First-principles data

Task: estimate the r2SCAN+rVV10 result for C12H12AgN3O3S [P-1, #2].
Answer: elastic constant (C45) 0.3 GPa, elastic constant (C46) 0.1 GPa and elastic constant (C56) -2.8 GPa

Task: estimate the r²SCAN result for MnFePt$_{2}$ [Cmmm, no. 65].
Answer: states at the Fermi level 0.51 per eV per atom

Q: What does r²SCAN give for Ni$_{2}$Nb$_{9}$S$_{6}$ [P$\bar{6}$2m, no. 189]?
A: The electrons per atom (filled shells, Ni 3d) is 8.7, the band centre from the Fermi level (filled shells, Ni 3d) is -2.64 eV, the electrons per atom (filled shells, Nb 4d) is 4.2, the band centre from the Fermi level (filled shells, Nb 4d) is -2.70 eV, the electrons per atom (filled shells, S 3p) is 4.4 and the band centre from the Fermi level (filled shells, S 3p) is -4.88 eV.

Task: estimate the r2SCAN+rVV10 shifted to the HSE06 gap result for KSiSe3 [P-1].
Answer: refractive index at 589 nm (at 8° from c) 2.31, refractive index at 589 nm (at 26° from b) 2.44 and refractive index at 589 nm (at 46° from a) 3.38

Task: estimate the r²SCAN result for La$_{4}$CS$_{3}$ [P2/c, no. 13].
Answer: elastic constant (C11) 144 GPa, elastic constant (C12) 49.1 GPa, elastic constant (C13) 63.3 GPa, elastic constant (C22) 141 GPa, elastic constant (C23) 60.4 GPa and elastic constant (C33) 129 GPa

Task: estimate the r2SCAN+rVV10 result for AuGeTe$_{4}$ [C2/m, no. 12].
Answer: electrons per atom (filled shells, Au 5d) 9.5, band centre from the Fermi level (filled shells, Au 5d) -5.01 eV, electrons per atom (filled shells, Ge 4s) 1.7, band centre from the Fermi level (filled shells, Ge 4s) -8.20 eV, electrons per atom (filled shells, Ge 4p) 2.5 and electrons per atom (filled shells, Te 5s) 1.9

Task: estimate the r2SCAN shifted to the HSE06 gap result for NaGdTi2O6 [Pmn21].
Answer: refractive index at long wavelengths 2.24, electronic permittivity 5.00, refractive index at 589 nm 2.32, birefringence at long wavelengths 0.055, birefringence at 589 nm 0.064 and Abbe number 20

Q: What does r²SCAN give for Zr$_{2}$VNi$_{9}$ [P4/mmm, no. 123]?
A: The net moment is 0.1 μB/atom.

Task: estimate the r2SCAN+U result for Cs$_{2}$PuI$_{2}$Cl$_{4}$ [C2/m, no. 12].
Answer: sizes of spin moments (with spin-orbit coupling, Pu) 3.74 μB

Task: estimate the r²SCAN result for ZrNiAuAl [P$\bar{6}$m2, no. 187].
Answer: field gradient Vzz (Ni) 1.54 ×10²¹ V/m², field gradient's asymmetry (Ni) 0.00, quadrupole coupling size (Ni) 6.02 MHz, highest NQR line (Ni) 3.01 MHz, field gradient Vzz (Al) 3.91 ×10²¹ V/m² and field gradient's asymmetry (Al) 0.00

Task: estimate the r2SCAN+U shifted to the HSE06 gap result for CuMgMn$_{3}$O$_{8}$ [C2/m, no. 12].
Answer: refractive index at long wavelengths 2.36, electronic permittivity 5.59, refractive index at 589 nm 2.60, birefringence at long wavelengths 0.189, birefringence at 589 nm 0.350 and onset of direct absorption at 1 per μm 2.50 eV

Q: What does r2SCAN+rVV10 give for Ca2As [Fm-3m]?
A: The wavelength (dip in reflectance) is 550 nm and the reflectance (dip in reflectance) is 18 %.

Q: What does r2SCAN+rVV10 give for BaCdSb$_{2}$ [I4/mmm, no. 139]?
A: The bulk modulus is 40 GPa.

Q: What does r²SCAN give for Ba$_{2}$HgZnO$_{2}$Se$_{2}$ [P3m1, no. 156]?
A: The nearest neighbours (Zn–O) is 1.88 Å, the nearest neighbours (Hg–O) is 2.18 Å, the nearest neighbours (Ba–O) is 2.55 Å, the nearest neighbours (Zn–Se) is 2.60 Å and the nearest neighbours (Hg–Se) is 2.69 Å.

Q: What does r²SCAN give for CaLaCo$_{4}$Ge$_{4}$ [P4/mmm, no. 123]?
A: The nearest neighbours (Co–Ge) is 2.34 Å, the nearest neighbours (Ca–Ge) is 3.18 Å and the nearest neighbours (La–Ge) is 3.21 Å.

Q: What does r2SCAN+rVV10 give for RbPaAs$_{2}$ [R$\bar{3}$m, no. 166]?
A: The field gradient Vzz (As) is 4.48 ×10²¹ V/m², the field gradient's asymmetry (As) is 0.00, the quadrupole coupling size (As) is 33.7 MHz and the highest NQR line (As) is 16.8 MHz.

Task: estimate the r²SCAN result for Ru$_{2}$PdAl$_{3}$ [P4/mmm, no. 123].
Answer: nearest neighbours (Ru–Al) 2.52 Å and nearest neighbours (Pd–Al) 2.68 Å

Task: estimate the r2SCAN+rVV10 result for CuInHfTe$_{3}$ [Cmcm, no. 63].
Answer: states at Fermi level with spin-orbit coupling 0.017 per eV per atom

Q: What does r²SCAN give for AgAu$_{2}$ [I4$_{1}$/amd, no. 141]?
A: The mean interband ε2 from 800 to 2500 nm is 16.

Task: estimate the r²SCAN result for ZnIn$_{2}$Sn [P4/mmm, no. 123].
Answer: unscreened plasma energy of free electrons 10.06 eV, lowest plasmon 11.73 eV, plasmonic quality −ε1/ε2 at 633 nm 1.7, sunlight absorbed by an opaque piece 11 %, daylight through a 10 nm film 11 % and width of hyperbolic range 0.00 eV

Task: estimate the r²SCAN result for Ti$_{4}$TaIr [C2/m, no. 12].
Answer: volume 16 Å³/atom

Q: What does r²SCAN give for Nb$_{4}$SnB$_{2}$As [P$\bar{6}$m2, no. 187]?
A: The states at Fermi level with spin-orbit coupling is 0.37 per eV per atom.

Q: What does r2SCAN+U give for CaPuV$_{2}$O$_{8}$ [I$\bar{4}$m2, no. 119]?
A: The other spins edge below the valence band top is 0.20 eV and the other spins edge above the conduction band bottom is 0.94 eV.

Q: What does r²SCAN give for V$_{9}$Se$_{8}$ [P1, no. 1]?
A: The mean electron mass is 9.30 m_e.

Task: estimate the r²SCAN result for Cu$_{2}$ZnHfS$_{4}$ [I$\bar{4}$2m, no. 121].
Answer: electrons per atom (filled shells, Cu 3d) 9.7, band centre from the valence band top (filled shells, Cu 3d) -1.55 eV, electrons per atom (filled shells, Zn 3d) 10, band centre from the valence band top (filled shells, Zn 3d) -7.08 eV, electrons per atom (filled shells, Hf 5d) 2.6 and electrons per atom (filled shells, S 3p) 4.9

Task: estimate the r²SCAN result for LaMgPdGa$_{2}$ [Imm2, no. 44].
Answer: quadrupole coupling size (Mg) 2.57 MHz, highest NQR line (Mg) 0.690 MHz, field gradient Vzz (Pd) 8.51 ×10²¹ V/m², field gradient's asymmetry (Pd) 0.06, quadrupole coupling size (Pd) 136 MHz and highest NQR line (Pd) 40.7 MHz

Task: estimate the r2SCAN+U+rVV10 shifted to the HSE06 gap result for WH2Br6 [C2/c].
Answer: calculated onset above band gap 0.60 eV, onset of direct absorption at 10 per μm 2.40 eV, direct absorption at 589 nm 1.8 per μm and efficiency of an ideal solar cell 0.5 μm thick by direct absorption 18.7 %

Q: What does r²SCAN give for La$_{2}$Zr$_{3}$Si$_{4}$ [P2$_{1}$/c, no. 14]?
A: The electrons per atom (filled shells, La 5d) is 2.4, the band centre from the Fermi level (filled shells, La 5d) is -2.12 eV, the electrons per atom (filled shells, La 4f) is 0.2, the band centre from the Fermi level (filled shells, La 4f) is -1.53 eV, the electrons per atom (filled shells, Zr 4d) is 3.1 and the band centre from the Fermi level (filled shells, Zr 4d) is -1.64 eV.

Q: What does r2SCAN+rVV10 give for C$_{24}$H$_{18}$N$_{4}$ [P$\bar{1}$, no. 2]?
A: The energy of formation is 0.1 eV/atom.

Task: estimate the r²SCAN result for YGeSb [Cmcm].
Answer: mean Bader charge (Y) 1.66 e, mean Bader charge (Ge) -1.06 e and mean Bader charge (Sb) -0.60 e

Task: estimate the r²SCAN result for PdAg$_{3}$Au$_{8}$ [P$\bar{1}$, no. 2].
Answer: mean Bader charge (Pd) 0.04 e, mean Bader charge (Ag) 0.27 e and mean Bader charge (Au) -0.11 e

Task: estimate the r2SCAN+rVV10 result for C$_{7}$H$_{17}$CoF$_{3}$N$_{5}$O$_{6}$S [P2$_{1}$, no. 4].
Answer: mean Bader charge (Co) 1.32 e, mean Bader charge (C) 0.90 e, mean Bader charge (O) -1.32 e, mean Bader charge (N) -1.13 e, mean Bader charge (H) 0.26 e and mean Bader charge (S) 3.51 e